Calculated properties

crystal  space group  case  method  remark  unoccupied surface-state position below the conduction band edge [eV]  azimuthally averaged tensile surface stress [N/m]
BaDy2PdO5  P4/mbm  (100) surface, ending in Dy over 2 O  r2SCAN  4f levels left out  0.36  0.1
BiMnS₂Cl(101) surface  No. 62  top layer Cl, then S  r2SCAN  -  0.30  0.4
SrCaNi(PO₄)₂(001) surface  No. 2  top layer Ni, then O  r2SCAN+U  -  0.28  1.5
Ba₃Sn₂P₄(100) surface  No. 14  top layer Ba (out of BaSn), then half a plane of P, half a plane of P, Sn, 2 Ba, Sn (out of BaSn) and P  r2SCAN+rVV10  The ionisation energy lies outside the usual range, so it may be wrong  0.80  0.4
Nd₂NCl₃(110) surface  No. 60  top layer half a plane of Cl, then Cl  r2SCAN  4f levels left out  0.19  0.2
K₆MgO₄(213̄0) surface  No. 186  top layer K, then K (out of KMgO), K, half a plane of O, half a plane of O, 2 K, half a plane of O, MgO (out of KMgO) and K  r2SCAN  The ionisation energy lies outside the usual range, so it may be wrong  1.28  0.2
Mn₂O(BO₃)  No. 14  (101̄)-oriented surface, top layer O (out of Mn₂O₃B), then Mn₂O₂B (out of Mn₂O₃B) and O  r2SCAN+U  -  0.49  1.0
MnFeO(BO₃)  No. 62  (110)-oriented surface, top layer half a plane of O, then B  r2SCAN+U  -  0.37  2.1
InP₄N₇(010) surface  No. 31  top layer In (out of InP₂), then 2 N, 2 P (out of InP₂) and 3 N  r2SCAN  -  0.96  -1.3
BiCuS2  Pnma  (102) surface, ending in S over 2 Cu  r2SCAN+rVV10  -  0.13  -0.3
chalcopyrite-type ZnSnSb₂(101) surface  -  top layer half a plane of Sb, then Zn  r2SCAN+rVV10  -  0.14  1.2
Bi₂MnSe₄(101) surface  No. 12  top layer Se, then Se and Se  r2SCAN+rVV10  -  0.38  0.3
SbOCl(001) surface  No. 14  top layer SbO, then Cl  r2SCAN  -  0.16  -0.1
KCrF3  C2/m  (010) surface, ending in half a plane of K over F  r2SCAN+U  -  0.16  -0.7
Sr₇Mn₄O₁₂(011) surface  No. 14  top layer half a plane of O, then O  r2SCAN+U  -  0.62  0.1
AgAuF5  P-1  (011) surface, ending in F over F and AgAuF  r2SCAN  -  0.33  0.6